First-principles data

Formula  Symmetry  System  Theory  Remark  Result
rutile germanium oxide  P4₂/mnm, no. 136  Sb_{Ge}-V_{Ge}, charge -2, spin 1/2, about C1 symmetry, nucleus: Ge with 6 O at 1.74 to 1.96 Å, 1.91 Å from the atom with the most spin  DD-PBE0 on HSE06 geometries  the isotropic part lacks core polarization  isotropic ⁷³Ge hyperfine constant 10.7 MHz; anisotropic ⁷³Ge hyperfine coupling constant b (A∥ = a + 2b) 0.26 MHz
a-InGaZnO (In:Ga:Zn = 3:2:1)  -  Ga atom (neighbours O at 1.84, 1.84 and 1.95 Å; H at 1.60 Å; nearest metal Zn at 2.83 Å; 1.6 Å from the defect) at an O vacancy holding one H (charge +1; as H on metal; the missing O was bonded to 1 In, 1 Ga and 2 Zn; nearest metals Ga at 1.9 Å, Zn at 2.3 Å, In at 2.5 Å, Zn at 2.6 Å and Ga at 3.2 Å)  LAK on r²SCAN geometries  such values missed their lab check; a learned potential made the glass; includes a lasting rearrangement of the glass  ⁷¹Ga QCC (C_Q) -20.7 MHz; η (EFG) 0.84
alpha-aluminium oxide  R-3c, no. 167  point defect Alᵢ, total magnetic moment 0 μB for q = +1 and 1 μB for q = 0, metastable configuration at q = +1  DFT-r2SCAN  a lower electronic state was found; from an extrapolated curve; such values missed their lab check  Franck–Condon energy EFC in final charge state 0, from the ground-state geometry of initial charge state +1 2.38 eV; SHR in charge state 0, from the geometry of charge state +1 41
gas-phase ligand exchange Cu(iPr-amd) + SiCl4 → CuCl + SiCl3N(C(CH3)(NCH(CH3)2))(CH(CH3)2)  -  iPr-amd: N,N'-diisopropylacetamidinate  transition-state theory with Eckart tunneling on PW6B95-D3(BJ)//ωB97X-D3(BJ)  not checked against measurements; overstated, as the saddle lies below the reactants; the pair may be trapped as a complex  log₁₀ of the rate coefficient in cm³ molecule⁻¹ s⁻¹ at 100 °C in the high-pressure limit -15.4; log₁₀ of the rate coefficient in cm³ molecule⁻¹ s⁻¹ at 200 °C in the high-pressure limit -15.5; log₁₀ of the rate coefficient in cm³ molecule⁻¹ s⁻¹ at 300 °C in the high-pressure limit -15.6; log₁₀ of the rate coefficient in cm³ molecule⁻¹ s⁻¹ at 400 °C in the high-pressure limit -15.6
a-InGaZnO (In:Ga:Zn = 3:1:1)  -  O atom (bonded to 2 In and 1 Ga; 3.16 Å from the defect) at an O vacancy holding one H (charge -1; as H on metal; the missing O was bonded to 3 In and 1 Zn; nearest metals In at 2.0 Å, Zn at 2.2 Å, In at 2.3 Å, In at 2.3 Å and Ga at 3.0 Å)  DFT-r2SCAN  such values missed their lab check; a learned potential made the glass; it may ionize in a larger cell; metals trap two of the electrons, and in HSE06 such forms are almost never as stable as charge +1; includes a lasting rearrangement of the glass  NQCC C_Q for ¹⁷O 4.20 MHz; η (EFG) 0.65
amorphous ZrF4  -  reaction Zr* + 4 F* + 4 HI(g) → Zr vacancy + ZrI4(g) + 4 HF(g) at a top Zr atom (originally bonded to 6 F), 1.39 nm² cell  ωB97M-V//r²SCAN+rVV10  r2SCAN+rVV10 missed its lab check on which materials etch; one site of one small amorphous model  overall reaction energy per removed atom 4.36 eV
alpha-quartz silicon dioxide  -  C_{Si}-Naᵢ, charge 0, spin 1/2, about C1 symmetry, nucleus: O with 1 C at 1.38 Å, 1 Si at 1.65 Å and 1 Na at 2.28 Å, 1.38 Å from the atom with the most spin  r²SCAN on HSE06 geometries  -  ¹⁷O quadrupole coupling constant -8.90 MHz; spin-up minus spin-down electron count in the atom's Voronoi cell 0.078 electrons
shorted capacitor of monoclinic (P21/c) ZrO2 (001) between Ni(001) electrodes  -  8 cation planes, film clamped to the polar phase's lattice, twofold axis a along the polar phase's long axis, fcc Ni strained to the film, abrupt single-domain model  LDA on r²SCAN+rVV10 geometries  not checked against measurements  magnitude of the out-of-plane electric field in the film 0.0 MV/cm